Simulation summary

- Ti-for-Ni substitution at the Σ7 (321)[-111] STGB of CsCl-type NiAl, substituting for Ni 3.5 Å from the boundary plane, one solute atom per 0.92 nm²: r2SCAN meta-GGA (remark: not checked against measurements) segregation energy from a substitutional site in bulk NiAl (negative if bound) -0.27 eV